DFT results

We ran r²SCAN+rVV10 on Na3BiSc2Te6 [C2/m] and found that its modulus of the scandium nuclear quadrupole coupling e²Qq/h is 0.557 MHz and its max. NQR freq. (Sc) is 0.119 MHz.
We ran r²SCAN on Ca3Pt2In3 [P-62m] and found that its modulus of the indium nuclear quadrupole coupling e²Qq/h is 180 MHz and its max. NQR freq. (In) is 27.8 MHz.
When TaNb3N [P2/m] is calculated with r²SCAN, the modulus of the nitrogen nuclear quadrupole coupling e²Qq/h is 0.818 MHz and the max. NQR freq. (N) is 0.750 MHz.
When Mg2Zr2C [R-3m] is calculated with r²SCAN, the modulus of the zirconium nuclear quadrupole coupling e²Qq/h is 27.2 MHz, the max. NQR freq. (Zr) is 8.16 MHz, the EFG Vzz (C) is 0.17 ×10²¹ V/m² and the (Vxx − Vyy)/Vzz at the C site is 0.00.
We ran r²SCAN on ordered Ba0.5Sr0.5BiO3 [P21] and found that its modulus of the strontium nuclear quadrupole coupling e²Qq/h is 35.6 MHz and its max. NQR freq. (Sr) is 5.93 MHz.
When TiNb6In2 [C2/m] is calculated with r²SCAN, the modulus of the indium nuclear quadrupole coupling e²Qq/h is 141 MHz and the max. NQR freq. (In) is 23.4 MHz.
We ran r²SCAN on CaZnAl3 [I4mm] and found that its modulus of the zinc nuclear quadrupole coupling e²Qq/h is 8.60 MHz and its max. NQR freq. (Zn) is 2.58 MHz.
When La3IrPd2Sn3 [P-62m] is calculated with r²SCAN, the modulus of the palladium nuclear quadrupole coupling e²Qq/h is 321 MHz, the max. NQR freq. (Pd) is 96.2 MHz, the EFG Vzz (Sn) is 8.88 ×10²¹ V/m² and the (Vxx − Vyy)/Vzz at the Sn site is 0.59.
When MgAg3ZnAl [Cmcm] is calculated with r²SCAN, the modulus of the zinc nuclear quadrupole coupling e²Qq/h is 2.25 MHz, the max. NQR freq. (Zn) is 0.650 MHz, the EFG Vzz (Al) is -0.50 ×10²¹ V/m², the (Vxx − Vyy)/Vzz at the Al site is 0.64, the modulus of the aluminum nuclear quadrupole coupling e²Qq/h is 1.77 MHz and the max. NQR freq. (Al) is 0.497 MHz.
When La3AsS2 [Immm] is calculated with r²SCAN+rVV10, the modulus of the sulfur nuclear quadrupole coupling e²Qq/h is 0.416 MHz and the max. NQR freq. (S) is 0.209 MHz.
We ran r²SCAN on KBi2CuS4 [Cmc21] and found that its modulus of the copper nuclear quadrupole coupling e²Qq/h is 42.1 MHz and its max. NQR freq. (Cu) is 21.5 MHz.
We ran r²SCAN+rVV10 on Cs2CuVSe4 [Fddd] and found that its modulus of the copper nuclear quadrupole coupling e²Qq/h is 5.83 MHz, its max. NQR freq. (Cu) is 3.04 MHz, its EFG Vzz (V) is 0.62 ×10²¹ V/m², its (Vxx − Vyy)/Vzz at the V site is 0.70, its modulus of the vanadium nuclear quadrupole coupling e²Qq/h is 0.777 MHz and its max. NQR freq. (V) is 0.158 MHz.
When La2IrPdZn [P4/nmm] is calculated with r²SCAN, the modulus of the zinc nuclear quadrupole coupling e²Qq/h is 3.42 MHz and the max. NQR freq. (Zn) is 1.03 MHz.
We ran r²SCAN on sodium iodate [Pnma] and found that its modulus of the iodine nuclear quadrupole coupling e²Qq/h is 898 MHz and its max. NQR freq. (I) is 269 MHz.
We ran r²SCAN on Mg2Ag3Zn [Cmmm] and found that its modulus of the zinc nuclear quadrupole coupling e²Qq/h is 3.54 MHz and its max. NQR freq. (Zn) is 1.06 MHz.
When NbMnAu2 [P4/mmm] is calculated with r²SCAN, the modulus of the manganese nuclear quadrupole coupling e²Qq/h is 2.77 MHz and the max. NQR freq. (Mn) is 0.830 MHz.